| formula | symmetry | system | method | remark | result |
|---|---|---|---|---|---|
| NaAgTe | P4/nmm | neutral tellurium interstitial, relative to the pure elements, supercell of 24 atoms | SevenNet-l3i5 (machine-learned potential) | - | E_form 1.38 eV |
| θ-tantalum mononitride(11-20) slab | - | 7.3-Å-thick slab | PBEsol | - | specific surface energy 3.46 J/m2 |
| Bi3SbSe3Te3 | - | 2D form | PBE+D3 | doubtful | ionisation energy 5.67 eV |
| TlBi2(11-20) slab | P6/mmm | 14.4-Å-thick slab | PBE | - | E_vac − E_F 3.86 eV |
| GeSSe | P-3m1 | neutral vacancy on the sulfur sublattice, relative to the pure elements, supercell of 54 atoms | PBE+D3(BJ) | - | E_form 1.38 eV |
| ordered AlTe0.5Se0.5 | P3m1 | substitutional antimony impurity at the tellurium site (site 1 of 2), sublattice concentration 1/8 | r²SCAN+D3(BJ) | doubtful | total magnetic moment per cell 0.333 μB; largest local magnetic moment (spin contribution) 0.027 μB |
| PdSe2 | Pa-3 | Sb substituting for Se, 12.5% Sb | PBEsol | - | DOS within ~0.4 eV of E_F 0.543 states/eV per atom |
| Ga5PAs4 | Cm | Hg substituting for Ga (site 3 of 5), 1 in 15 | r2SCAN | - | energy of substitution 1.87 eV |